Relaxed structures from a DFT study of a neutral P atom on C's site in clean diamond(001)-2×1

They can include metastable forms and reference structures, such as a clean host or a free molecule. Learned potentials proposed many of the starting structures, and made any amorphous part.

A slab (C223H16P, net moment 1 μB), relaxed in r2SCAN+rVV10 with the first 48 atoms held:
240
Lattice="10.0618 0 0 0 10.0618 0 0 0 25" pbc="T T F"
H 1.184 0 6
H 3.847 0 6
H 6.215 0 6
H 8.878 0 6
H 1.184 2.515 6
H 3.847 2.515 6
H 6.215 2.515 6
H 8.878 2.515 6
H 1.184 5.031 6
H 3.847 5.031 6
H 6.215 5.031 6
H 8.878 5.031 6
H 1.184 7.546 6
H 3.847 7.546 6
H 6.215 7.546 6
H 8.878 7.546 6
C 0.8 0 7.01
C 4.231 0 7.01
C 5.831 0 7.01
C 9.262 0 7.01
C 0.8 2.515 7.01
C 4.231 2.515 7.01
C 5.831 2.515 7.01
C 9.262 2.515 7.01
C 0.8 5.031 7.01
C 4.231 5.031 7.01
C 5.831 5.031 7.01
C 9.262 5.031 7.01
C 0.8 7.546 7.01
C 4.231 7.546 7.01
C 5.831 7.546 7.01
C 9.262 7.546 7.01
C 1.258 1.258 7.785
C 3.773 1.258 7.785
C 6.289 1.258 7.785
C 8.804 1.258 7.785
C 1.258 3.773 7.785
C 3.773 3.773 7.785
C 6.289 3.773 7.785
C 8.804 3.773 7.785
C 1.258 6.289 7.785
C 3.773 6.289 7.785
C 6.289 6.289 7.785
C 8.804 6.289 7.785
C 1.258 8.804 7.785
C 3.773 8.804 7.785
C 6.289 8.804 7.785
C 8.804 8.804 7.785
C 2.515 1.257 8.624
C 7.546 1.257 8.623
C 2.515 3.773 8.624
C 7.546 3.773 8.623
C 2.515 6.289 8.624
C 7.546 6.289 8.623
C 2.515 8.804 8.624
C 7.546 8.804 8.623
C 0 1.257 8.782
C 5.031 1.257 8.782
C 0 3.773 8.781
C 5.031 3.773 8.781
C 0 6.289 8.782
C 5.031 6.289 8.782
C 0 8.804 8.781
C 5.031 8.804 8.781
C 2.515 -0.001 9.547
C 2.515 2.515 9.547
C 7.546 2.515 9.546
C 2.515 5.031 9.547
C 7.546 5.031 9.546
C 2.515 7.547 9.547
C 7.546 7.548 9.546
C 7.546 10.06 9.546
C 0 -0.001 9.633
C 5.031 -0.001 9.633
C 0 2.515 9.633
C 5.031 2.515 9.633
C 0 5.031 9.633
C 5.031 5.031 9.633
C 0 7.547 9.633
C 5.031 7.547 9.633
C 1.269 -0.001 10.482
C 3.762 -0.001 10.482
C 1.269 2.515 10.481
C 3.762 2.515 10.481
C 6.3 2.515 10.48
C 8.792 2.515 10.48
C 1.269 5.032 10.481
C 3.762 5.032 10.481
C 6.3 5.032 10.48
C 8.792 5.032 10.48
C 1.269 7.547 10.482
C 3.762 7.547 10.482
C 6.3 7.548 10.48
C 8.792 7.548 10.48
C 6.3 10.06 10.48
C 8.792 10.06 10.48
C 1.269 1.256 11.37
C 3.762 1.256 11.37
C 6.303 1.255 11.368
C 8.79 1.255 11.368
C 1.269 3.773 11.37
C 3.762 3.773 11.37
C 6.303 3.773 11.369
C 8.79 3.773 11.369
C 1.269 6.29 11.37
C 3.762 6.29 11.37
C 6.303 6.292 11.368
C 8.79 6.292 11.368
C 1.27 8.804 11.374
C 3.761 8.804 11.374
C 6.301 8.804 11.372
C 8.792 8.804 11.372
C 2.515 1.255 12.262
C 5.036 1.252 12.256
C 7.546 1.256 12.26
C 10.057 1.252 12.256
C 2.515 3.773 12.26
C 5.034 3.773 12.256
C 7.546 3.773 12.261
C 10.059 3.773 12.257
C 2.515 6.291 12.262
C 5.036 6.294 12.256
C 7.546 6.291 12.26
C 10.057 6.294 12.256
C 0 8.804 12.263
C 2.515 8.804 12.266
C 5.03 8.804 12.263
C 7.546 8.804 12.262
C 7.546 0 13.145
C 2.515 2.514 13.142
C 5.041 2.505 13.146
C 7.546 2.513 13.144
C 10.051 2.505 13.146
C 2.515 5.032 13.142
C 5.041 5.041 13.146
C 7.546 5.033 13.144
C 10.051 5.041 13.146
C 7.546 7.547 13.145
C 2.515 0 13.151
C 5.032 -0.001 13.16
C 10.061 -0.001 13.16
C 2.515 7.546 13.151
C 5.032 7.547 13.16
C 10.061 7.547 13.16
C 6.309 -0.001 14.043
C 8.784 -0.001 14.043
C 1.259 2.499 14.023
C 3.772 2.499 14.023
C 6.313 2.512 14.042
C 8.78 2.512 14.042
C 1.259 5.048 14.023
C 3.772 5.048 14.023
C 6.313 5.034 14.042
C 8.78 5.034 14.042
C 1.278 7.548 14.049
C 3.753 7.548 14.049
C 6.309 7.547 14.043
C 8.784 7.547 14.043
C 1.278 10.06 14.049
C 3.753 10.06 14.049
C 1.272 1.253 14.945
C 3.759 1.253 14.944
C 6.311 1.257 14.934
C 8.782 1.257 14.934
C 1.174 3.773 14.864
C 3.857 3.773 14.864
C 6.327 3.773 14.936
C 8.766 3.773 14.936
C 1.272 6.294 14.945
C 3.759 6.294 14.944
C 6.311 6.29 14.934
C 8.782 6.29 14.934
C 1.278 8.804 14.942
C 3.753 8.804 14.942
C 6.309 8.804 14.931
C 8.783 8.804 14.931
C 5.036 1.255 15.761
C 10.057 1.255 15.761
C 5.069 3.773 15.76
C 10.024 3.773 15.76
C 5.036 6.291 15.761
C 10.057 6.291 15.761
C 5.033 8.804 15.754
C 10.059 8.804 15.754
C 2.516 1.222 15.934
C 7.546 1.256 15.901
C 7.546 3.773 15.902
C 2.516 6.325 15.934
C 7.546 6.29 15.901
C 2.515 8.804 15.923
C 7.546 8.804 15.894
P 2.515 3.773 15.971
C 5.04 2.507 16.61
C 10.053 2.507 16.61
C 5.04 5.039 16.61
C 10.053 5.039 16.61
C 5.036 7.549 16.596
C 10.056 7.55 16.596
C 5.036 10.059 16.596
C 10.056 10.058 16.596
C 7.547 2.515 16.845
C 7.547 5.032 16.845
C 7.546 7.551 16.836
C 7.546 10.057 16.836
C 2.515 7.565 16.872
C 2.515 10.043 16.872
C 2.515 2.392 17.001
C 2.515 5.154 17.001
C 6.212 7.551 17.639
C 8.88 7.551 17.64
C 6.212 10.058 17.639
C 8.88 10.057 17.64
C 1.132 2.488 17.721
C 3.9 2.489 17.72
C 6.21 2.512 17.655
C 8.883 2.513 17.655
C 6.21 5.034 17.655
C 8.883 5.033 17.655
C 1.132 5.058 17.721
C 3.9 5.057 17.72
C 1.146 7.551 17.667
C 3.884 7.551 17.668
C 1.146 10.057 17.667
C 3.884 10.057 17.668
C 5.763 1.245 18.342
C 9.33 1.245 18.341
C 5.75 3.773 18.348
C 9.343 3.773 18.349
C 5.763 6.301 18.342
C 9.33 6.301 18.341
C 0.671 8.804 18.344
C 4.359 8.804 18.346
C 5.747 8.804 18.329
C 9.34 8.804 18.334
C 0.652 1.237 18.382
C 4.38 1.238 18.379
C 0.672 3.773 18.392
C 4.36 3.773 18.391
C 0.652 6.309 18.382
C 4.38 6.309 18.379

A slab (C223H16P, net moment 1 μB), relaxed in r2SCAN+rVV10 with the first 48 atoms held:
240
Lattice="10.0618 0 0 0 10.0618 0 0 0 25" pbc="T T F"
H 1.184 0 6
H 3.847 0 6
H 6.215 0 6
H 8.878 0 6
H 1.184 2.515 6
H 3.847 2.515 6
H 6.215 2.515 6
H 8.878 2.515 6
H 1.184 5.031 6
H 3.847 5.031 6
H 6.215 5.031 6
H 8.878 5.031 6
H 1.184 7.546 6
H 3.847 7.546 6
H 6.215 7.546 6
H 8.878 7.546 6
C 0.8 0 7.01
C 4.231 0 7.01
C 5.831 0 7.01
C 9.262 0 7.01
C 0.8 2.515 7.01
C 4.231 2.515 7.01
C 5.831 2.515 7.01
C 9.262 2.515 7.01
C 0.8 5.031 7.01
C 4.231 5.031 7.01
C 5.831 5.031 7.01
C 9.262 5.031 7.01
C 0.8 7.546 7.01
C 4.231 7.546 7.01
C 5.831 7.546 7.01
C 9.262 7.546 7.01
C 1.258 1.258 7.785
C 3.773 1.258 7.785
C 6.289 1.258 7.785
C 8.804 1.258 7.785
C 1.258 3.773 7.785
C 3.773 3.773 7.785
C 6.289 3.773 7.785
C 8.804 3.773 7.785
C 1.258 6.289 7.785
C 3.773 6.289 7.785
C 6.289 6.289 7.785
C 8.804 6.289 7.785
C 1.258 8.804 7.785
C 3.773 8.804 7.785
C 6.289 8.804 7.785
C 8.804 8.804 7.785
C 2.515 1.257 8.624
C 7.546 1.257 8.624
C 2.515 3.773 8.624
C 7.546 3.773 8.624
C 2.515 6.289 8.624
C 7.546 6.289 8.624
C 2.516 8.804 8.624
C 7.546 8.804 8.624
C 0 1.257 8.781
C 5.031 1.257 8.782
C 0 3.773 8.781
C 5.031 3.773 8.782
C 0 6.289 8.781
C 5.031 6.289 8.782
C 0 8.804 8.78
C 5.031 8.804 8.781
C 2.515 -0.001 9.547
C 7.547 -0.001 9.547
C 2.515 2.515 9.547
C 7.547 2.515 9.547
C 2.515 5.031 9.547
C 7.547 5.031 9.547
C 2.515 7.547 9.547
C 7.547 7.547 9.547
C 5.031 -0.001 9.633
C 0 2.515 9.632
C 5.031 2.515 9.633
C 0 5.031 9.632
C 5.031 5.031 9.633
C 0 7.548 9.631
C 5.031 7.547 9.633
C 0 10.06 9.631
C 1.267 2.514 10.48
C 3.762 2.515 10.482
C 6.3 2.515 10.482
C 8.794 2.514 10.48
C 1.267 5.032 10.48
C 3.762 5.032 10.482
C 6.3 5.032 10.482
C 8.794 5.032 10.48
C 1.267 7.548 10.48
C 3.762 7.547 10.482
C 6.3 7.547 10.482
C 8.795 7.548 10.48
C 1.267 10.06 10.48
C 3.762 10.061 10.482
C 6.3 10.061 10.482
C 8.795 10.06 10.48
C 1.267 1.254 11.368
C 3.759 1.256 11.37
C 6.302 1.256 11.37
C 8.795 1.254 11.367
C 1.268 3.773 11.369
C 3.759 3.773 11.37
C 6.302 3.773 11.37
C 8.794 3.773 11.369
C 1.267 6.293 11.368
C 3.759 6.291 11.37
C 6.302 6.291 11.37
C 8.795 6.293 11.367
C 1.269 8.804 11.372
C 3.761 8.804 11.373
C 6.301 8.804 11.373
C 8.793 8.804 11.372
C 0 1.255 12.261
C 2.509 1.251 12.256
C 5.031 1.255 12.261
C 7.553 1.251 12.255
C 0 3.773 12.262
C 2.511 3.773 12.258
C 5.031 3.773 12.26
C 7.55 3.773 12.258
C 0 6.292 12.261
C 2.509 6.295 12.256
C 5.031 6.292 12.261
C 7.553 6.295 12.255
C 0 8.804 12.263
C 2.514 8.804 12.263
C 5.031 8.804 12.265
C 7.548 8.804 12.263
C 2.503 2.503 13.132
C 7.559 2.503 13.132
C 2.503 5.044 13.132
C 7.559 5.044 13.132
C 2.513 7.549 13.147
C 7.549 7.549 13.147
C 2.513 10.06 13.147
C 7.549 10.06 13.147
C 5.031 -0.001 13.163
C 0 2.513 13.158
C 5.031 2.513 13.154
C 0 5.034 13.158
C 5.031 5.033 13.154
C 0 7.548 13.161
C 5.031 7.547 13.163
C 0 10.061 13.161
C 1.273 2.511 14.044
C 3.729 2.496 14.023
C 6.332 2.496 14.023
C 8.789 2.511 14.044
C 1.273 5.035 14.044
C 8.789 5.035 14.044
C 3.729 5.05 14.023
C 6.332 5.051 14.023
C 1.277 7.548 14.047
C 8.784 7.548 14.046
C 3.75 7.55 14.047
C 6.312 7.55 14.047
C 1.277 10.06 14.047
C 3.75 10.058 14.047
C 6.312 10.058 14.047
C 8.784 10.06 14.046
C 3.746 1.248 14.942
C 6.315 1.248 14.942
C 1.277 1.255 14.937
C 8.785 1.255 14.937
C 1.261 3.773 14.937
C 3.631 3.773 14.863
C 6.431 3.773 14.862
C 8.801 3.773 14.937
C 1.277 6.292 14.937
C 3.746 6.299 14.942
C 6.315 6.299 14.942
C 8.785 6.292 14.937
C 1.279 8.804 14.939
C 3.752 8.804 14.941
C 6.311 8.804 14.94
C 8.783 8.804 14.938
C 5.031 1.207 15.768
C 0 1.255 15.756
C 0 3.773 15.755
P 5.031 3.773 15.793
C 0 6.291 15.756
C 5.031 6.34 15.768
C 0 8.804 15.757
C 5.032 8.804 15.765
C 2.512 1.252 15.914
C 7.549 1.252 15.914
C 2.478 3.773 15.916
C 7.584 3.773 15.915
C 2.512 6.294 15.914
C 7.549 6.294 15.914
C 2.516 8.804 15.913
C 7.546 8.804 15.913
C 0 2.513 16.595
C 0 5.034 16.595
C 0 7.548 16.596
C 5.031 7.569 16.606
C 5.031 10.039 16.606
C 0 10.06 16.596
C 5.03 2.364 16.701
C 5.03 5.182 16.701
C 2.513 2.504 16.864
C 7.548 2.504 16.864
C 2.513 5.043 16.864
C 7.548 5.042 16.864
C 2.518 7.55 16.859
C 7.543 7.55 16.859
C 2.518 10.059 16.859
C 7.543 10.058 16.859
C 1.165 2.512 17.655
C 3.855 2.482 17.711
C 6.205 2.484 17.709
C 8.896 2.512 17.655
C 1.165 5.034 17.655
C 8.896 5.034 17.655
C 3.855 5.065 17.711
C 6.205 5.062 17.709
C 1.169 7.548 17.655
C 8.893 7.548 17.654
C 3.868 7.55 17.667
C 6.193 7.553 17.667
C 1.169 10.061 17.655
C 3.869 10.058 17.667
C 6.193 10.055 17.667
C 8.893 10.06 17.654
C 0.697 1.255 18.339
C 9.363 1.255 18.34
C 0.697 3.773 18.337
C 9.364 3.773 18.337
C 0.697 6.291 18.339
C 9.363 6.291 18.34
C 0.698 8.804 18.339
C 4.337 8.804 18.341
C 5.726 8.804 18.348
C 9.363 8.804 18.339
C 4.319 1.22 18.43
C 5.737 1.22 18.422
C 4.33 3.773 18.358
C 5.73 3.773 18.362
C 4.319 6.326 18.43
C 5.737 6.326 18.422

A slab (C223H16P, net moment 1 μB), relaxed in r2SCAN+rVV10 with the first 48 atoms held:
240
Lattice="10.0618 0 0 0 10.0618 0 0 0 25" pbc="T T F"
H 1.184 0 6
H 3.847 0 6
H 6.215 0 6
H 8.878 0 6
H 1.184 2.515 6
H 3.847 2.515 6
H 6.215 2.515 6
H 8.878 2.515 6
H 1.184 5.031 6
H 3.847 5.031 6
H 6.215 5.031 6
H 8.878 5.031 6
H 1.184 7.546 6
H 3.847 7.546 6
H 6.215 7.546 6
H 8.878 7.546 6
C 0.8 0 7.01
C 4.231 0 7.01
C 5.831 0 7.01
C 9.262 0 7.01
C 0.8 2.515 7.01
C 4.231 2.515 7.01
C 5.831 2.515 7.01
C 9.262 2.515 7.01
C 0.8 5.031 7.01
C 4.231 5.031 7.01
C 5.831 5.031 7.01
C 9.262 5.031 7.01
C 0.8 7.546 7.01
C 4.231 7.546 7.01
C 5.831 7.546 7.01
C 9.262 7.546 7.01
C 1.258 1.258 7.785
C 3.773 1.258 7.785
C 6.289 1.258 7.785
C 8.804 1.258 7.785
C 1.258 3.773 7.785
C 3.773 3.773 7.785
C 6.289 3.773 7.785
C 8.804 3.773 7.785
C 1.258 6.289 7.785
C 3.773 6.289 7.785
C 6.289 6.289 7.785
C 8.804 6.289 7.785
C 1.258 8.804 7.785
C 3.773 8.804 7.785
C 6.289 8.804 7.785
C 8.804 8.804 7.785
C 2.515 1.257 8.624
C 7.547 1.257 8.624
C 2.515 3.774 8.624
C 7.547 3.774 8.624
C 2.515 6.29 8.624
C 7.547 6.29 8.623
C 2.515 8.803 8.624
C 7.547 8.803 8.623
C 5.031 1.257 8.782
C 10.06 1.257 8.781
C 5.031 3.774 8.782
C 10.06 3.774 8.781
C 5.031 6.29 8.782
C 10.06 6.29 8.781
C 5.031 8.803 8.782
C 10.06 8.803 8.781
C 2.514 2.515 9.546
C 7.548 2.515 9.546
C 2.514 5.033 9.546
C 7.549 5.035 9.545
C 2.515 7.546 9.55
C 7.547 7.546 9.549
C 2.514 10.06 9.547
C 7.549 10.058 9.545
C 5.033 2.515 9.633
C 10.059 2.515 9.632
C 5.032 5.033 9.633
C 10.059 5.035 9.63
C 5.031 7.546 9.636
C 10.061 7.546 9.635
C 5.032 10.06 9.633
C 10.059 10.058 9.63
C 1.264 2.515 10.477
C 3.762 2.515 10.479
C 6.304 2.515 10.478
C 8.793 2.515 10.484
C 1.262 5.038 10.476
C 3.763 5.035 10.481
C 6.306 5.037 10.477
C 8.793 5.034 10.483
C 1.267 7.546 10.484
C 3.762 7.546 10.486
C 6.301 7.546 10.485
C 8.793 7.546 10.485
C 1.262 10.055 10.476
C 3.763 10.058 10.481
C 6.306 10.055 10.477
C 8.793 10.059 10.483
C 1.256 1.245 11.357
C 6.315 1.246 11.36
C 3.761 1.255 11.366
C 8.792 1.255 11.373
C 1.256 3.786 11.357
C 3.761 3.776 11.366
C 6.315 3.785 11.36
C 8.792 3.776 11.373
C 1.267 6.291 11.375
C 3.761 6.29 11.377
C 6.304 6.291 11.375
C 8.792 6.29 11.376
C 1.267 8.802 11.375
C 3.761 8.803 11.377
C 6.304 8.802 11.375
C 8.792 8.803 11.376
C 2.492 1.237 12.238
C 5.054 1.238 12.241
C 2.492 3.794 12.238
C 5.054 3.792 12.241
C 7.553 1.253 12.266
C 10.057 1.253 12.266
C 7.553 3.778 12.266
C 10.057 3.778 12.266
C -0.001 6.291 12.269
C 2.513 6.293 12.268
C 5.033 6.292 12.268
C 7.548 6.29 12.269
C -0.001 8.802 12.269
C 2.513 8.8 12.268
C 5.033 8.8 12.268
C 7.548 8.802 12.269
C 2.399 2.515 13.065
C 5.15 2.515 13.088
C 7.568 2.515 13.152
C 10.044 2.515 13.166
C 2.508 5.04 13.155
C 5.038 5.039 13.168
C 7.549 5.034 13.154
C 10.059 5.034 13.167
C -0.001 7.546 13.168
C 2.514 7.546 13.157
C 5.033 7.546 13.169
C 7.548 7.546 13.155
C 2.508 10.053 13.155
C 5.038 10.053 13.168
C 7.549 10.059 13.154
C 10.059 10.059 13.167
C 1.239 2.515 14.053
P 3.754 2.515 14.072
C 6.352 2.515 14.051
C 8.786 2.515 14.053
C 1.274 5.036 14.056
C 6.314 5.036 14.055
C 8.784 5.033 14.054
C 3.751 5.073 14.061
C 1.277 7.546 14.056
C 3.753 7.546 14.058
C 6.312 7.546 14.054
C 8.784 7.546 14.054
C 3.751 10.019 14.061
C 1.274 10.057 14.056
C 6.314 10.057 14.055
C 8.784 10.06 14.054
C 6.317 1.251 14.947
C 8.783 1.255 14.946
C 6.317 3.78 14.947
C 8.784 3.776 14.946
C 6.311 6.292 14.948
C 8.783 6.29 14.946
C 6.311 8.801 14.948
C 8.783 8.803 14.946
C 3.744 1.132 15.043
C 1.27 1.249 14.951
C 1.27 3.782 14.951
C 3.744 3.899 15.043
C 1.277 6.292 14.95
C 3.754 6.31 14.953
C 1.277 8.801 14.95
C 3.755 8.783 14.953
C 5.055 1.236 15.8
C 10.058 1.255 15.769
C 5.055 3.795 15.8
C 10.058 3.776 15.769
C 5.037 6.294 15.773
C 10.06 6.29 15.767
C 5.037 8.799 15.773
C 10.06 8.803 15.767
C 7.549 1.255 15.92
C 7.549 3.776 15.921
C 2.512 6.295 15.929
C 7.547 6.29 15.918
C 2.512 8.798 15.929
C 7.547 8.803 15.918
C 2.496 1.23 15.963
C 2.496 3.801 15.963
C -0.001 2.515 16.608
C 5.037 2.515 16.628
C 5.048 5.047 16.633
C 10.059 5.035 16.61
C 5.035 7.546 16.615
C 10.059 7.546 16.608
C 5.048 10.046 16.633
C 10.059 10.058 16.61
C 2.519 2.515 16.887
C 7.544 2.515 16.862
C 2.508 5.046 16.894
C 7.545 5.034 16.865
C 2.516 7.546 16.874
C 7.542 7.546 16.861
C 2.508 10.047 16.894
C 7.545 10.059 16.865
C 8.891 -0.001 17.662
C 1.161 2.516 17.674
C 3.876 2.515 17.679
C 6.198 2.515 17.672
C 8.892 2.515 17.66
C 1.158 5.038 17.68
C 3.875 5.036 17.681
C 6.201 5.037 17.678
C 8.891 5.033 17.662
C 1.16 7.547 17.671
C 3.873 7.546 17.671
C 6.196 7.546 17.666
C 8.887 7.546 17.66
C 1.158 10.054 17.68
C 3.875 10.057 17.681
C 6.201 10.056 17.678
C 9.357 1.257 18.349
C 9.359 3.774 18.345
C 9.354 8.802 18.347
C 0.687 1.256 18.355
C 4.34 1.255 18.373
C 5.739 1.255 18.369
C 0.688 3.775 18.358
C 4.34 3.776 18.372
C 5.738 3.776 18.369
C 0.683 6.293 18.357
C 4.34 6.293 18.37
C 5.735 6.294 18.367
C 9.352 6.291 18.351
C 0.684 8.8 18.36
C 4.34 8.799 18.369
C 5.735 8.798 18.366

A slab (C223H16P, net moment 1 μB), relaxed in r2SCAN+rVV10 with the first 48 atoms held:
240
Lattice="10.0618 0 0 0 10.0618 0 0 0 25" pbc="T T F"
H 1.184 0 6
H 3.847 0 6
H 6.215 0 6
H 8.878 0 6
H 1.184 2.515 6
H 3.847 2.515 6
H 6.215 2.515 6
H 8.878 2.515 6
H 1.184 5.031 6
H 3.847 5.031 6
H 6.215 5.031 6
H 8.878 5.031 6
H 1.184 7.546 6
H 3.847 7.546 6
H 6.215 7.546 6
H 8.878 7.546 6
C 0.8 0 7.01
C 4.231 0 7.01
C 5.831 0 7.01
C 9.262 0 7.01
C 0.8 2.515 7.01
C 4.231 2.515 7.01
C 5.831 2.515 7.01
C 9.262 2.515 7.01
C 0.8 5.031 7.01
C 4.231 5.031 7.01
C 5.831 5.031 7.01
C 9.262 5.031 7.01
C 0.8 7.546 7.01
C 4.231 7.546 7.01
C 5.831 7.546 7.01
C 9.262 7.546 7.01
C 1.258 1.258 7.785
C 3.773 1.258 7.785
C 6.289 1.258 7.785
C 8.804 1.258 7.785
C 1.258 3.773 7.785
C 3.773 3.773 7.785
C 6.289 3.773 7.785
C 8.804 3.773 7.785
C 1.258 6.289 7.785
C 3.773 6.289 7.785
C 6.289 6.289 7.785
C 8.804 6.289 7.785
C 1.258 8.804 7.785
C 3.773 8.804 7.785
C 6.289 8.804 7.785
C 8.804 8.804 7.785
C 2.507 1.246 8.614
C 7.548 1.257 8.628
C 2.515 3.773 8.619
C 7.548 3.773 8.629
C 2.507 6.3 8.614
C 7.548 6.29 8.628
C 2.514 8.804 8.626
C 7.547 8.804 8.627
C 5.046 1.246 8.773
C 10.061 1.256 8.786
C -0.001 3.773 8.787
C 5.034 3.773 8.779
C 5.046 6.3 8.773
C 10.061 6.29 8.786
C -0.001 8.804 8.785
C 5.034 8.804 8.784
C 2.497 2.491 9.526
C 2.497 5.055 9.526
C 5.053 2.494 9.616
C 7.551 2.514 9.554
C 10.058 2.513 9.64
C 7.551 5.033 9.554
C 10.058 5.033 9.64
C 5.053 5.052 9.616
C 7.549 7.548 9.554
C 10.061 7.548 9.64
C 2.513 7.553 9.553
C 5.036 7.552 9.64
C 2.513 10.056 9.553
C 5.036 10.056 9.64
C 7.549 10.061 9.554
C 10.061 10.061 9.64
C 3.757 2.395 10.408
C 3.757 5.151 10.408
C 1.259 2.508 10.493
C 6.31 2.509 10.494
C 8.794 2.514 10.495
C 1.259 5.039 10.493
C 6.31 5.038 10.494
C 8.794 5.033 10.495
C 1.266 7.549 10.492
C 6.303 7.55 10.492
C 8.794 7.548 10.493
C 3.764 7.567 10.492
C 3.764 10.042 10.492
C 1.266 10.059 10.492
C 6.303 10.059 10.492
C 8.794 10.061 10.493
C 3.761 1.216 11.384
C 1.265 1.252 11.386
C 6.307 1.252 11.387
C 8.792 1.255 11.386
C 1.228 3.773 11.39
P 3.763 3.773 11.393
C 6.345 3.773 11.391
C 8.794 3.773 11.388
C 1.265 6.294 11.386
C 3.761 6.331 11.384
C 6.307 6.294 11.387
C 8.792 6.291 11.386
C 1.268 8.804 11.386
C 3.762 8.804 11.386
C 6.304 8.804 11.387
C 8.793 8.804 11.385
C 2.508 1.248 12.281
C 5.04 1.249 12.281
C 7.55 1.255 12.281
C 10.059 1.255 12.281
C 7.568 3.773 12.284
C 10.042 3.773 12.283
C 2.508 6.298 12.281
C 5.04 6.298 12.281
C 7.55 6.292 12.281
C 10.059 6.292 12.281
C -0.001 8.804 12.279
C 2.514 8.804 12.279
C 5.034 8.804 12.279
C 7.549 8.804 12.279
C 2.393 3.773 12.371
C 5.155 3.773 12.366
C 2.492 2.493 13.199
C 5.056 2.494 13.212
C 7.554 2.511 13.17
C 10.056 2.511 13.183
C 7.554 5.036 13.17
C 10.056 5.036 13.183
C 2.492 5.053 13.199
C 5.056 5.052 13.212
C 7.549 7.548 13.166
C 10.061 7.548 13.179
C 2.513 7.551 13.168
C 5.034 7.55 13.181
C 2.513 10.058 13.168
C 5.034 10.058 13.181
C 7.549 10.06 13.166
C 10.061 10.06 13.179
C 1.264 2.502 14.086
C 3.752 2.513 14.078
C 6.325 2.503 14.085
C 8.784 2.512 14.07
C 1.264 5.044 14.086
C 3.752 5.034 14.078
C 6.325 5.043 14.085
C 8.784 5.034 14.07
C 1.275 7.549 14.068
C 3.753 7.548 14.065
C 6.313 7.549 14.067
C 8.784 7.548 14.066
C 1.275 10.059 14.068
C 3.753 10.061 14.065
C 6.313 10.06 14.067
C 8.784 10.06 14.066
C 1.271 1.25 14.967
C 3.752 1.254 14.962
C 6.318 1.25 14.967
C 8.784 1.254 14.96
C 1.274 3.773 14.966
C 3.752 3.773 14.964
C 6.316 3.773 14.966
C 8.784 3.773 14.959
C 1.271 6.296 14.967
C 3.752 6.293 14.962
C 6.318 6.296 14.967
C 8.784 6.292 14.96
C 1.276 8.804 14.958
C 3.752 8.804 14.957
C 6.312 8.804 14.958
C 8.784 8.804 14.957
C 5.033 1.255 15.778
C 10.058 1.253 15.781
C 5.034 3.773 15.778
C 10.059 3.773 15.78
C 5.033 6.291 15.778
C 10.058 6.293 15.781
C 5.032 8.804 15.774
C 10.061 8.804 15.777
C 2.513 1.255 15.933
C 7.55 1.253 15.935
C 2.513 3.773 15.934
C 7.55 3.773 15.934
C 2.513 6.291 15.933
C 7.55 6.293 15.935
C 2.515 8.804 15.929
C 7.549 8.804 15.931
C 5.032 2.514 16.617
C 10.06 2.514 16.62
C 5.032 5.032 16.617
C 10.06 5.032 16.62
C 5.032 7.548 16.616
C 10.06 7.549 16.62
C 5.031 10.06 16.616
C 10.06 10.06 16.62
C 2.512 2.514 16.875
C 7.551 2.514 16.876
C 2.512 5.032 16.875
C 7.551 5.032 16.876
C 2.513 7.548 16.874
C 7.551 7.548 16.877
C 2.513 10.061 16.874
C 7.551 10.06 16.877
C 1.162 -0.001 17.673
C 3.864 0 17.671
C 1.161 2.515 17.673
C 3.865 2.514 17.672
C 6.198 2.516 17.672
C 8.901 2.515 17.675
C 1.161 5.031 17.673
C 3.865 5.032 17.672
C 6.198 5.031 17.672
C 8.901 5.032 17.675
C 1.162 7.547 17.673
C 3.864 7.546 17.671
C 6.198 7.548 17.672
C 8.901 7.548 17.676
C 6.198 10.06 17.672
C 8.901 10.061 17.676
C 0.696 1.257 18.363
C 4.334 1.257 18.359
C 5.727 1.257 18.355
C 9.368 1.257 18.365
C 0.696 3.773 18.364
C 4.336 3.773 18.355
C 5.728 3.773 18.359
C 9.367 3.773 18.364
C 0.696 6.289 18.363
C 4.334 6.289 18.359
C 5.727 6.289 18.355
C 9.368 6.29 18.365
C 0.697 8.804 18.365
C 4.335 8.804 18.356
C 5.728 8.804 18.36
C 9.369 8.804 18.365
